- WNb in Pm-3m, at 8 GPa: PET-MAD-S 1.6 (machine-learned potential) (remark: without LO-TO splitting) ω_max(Γ) 203 cm⁻¹
- Al3PAsSb in P3m1, #156: PBEsol+D3 (remark: without LO-TO splitting) ω_max(Γ) 426 cm⁻¹
- ordered InAs0.5P0.5 in P-4m2, #115, (001) in-plane biaxial strain of -1.2%: r2SCAN (remark: without LO-TO splitting) ω_max(Γ) 304 cm⁻¹
- ordered HgS0.5Te0.5 in P3m1, #156: PBE (remark: without LO-TO splitting) ω_max(Γ) 217 cm⁻¹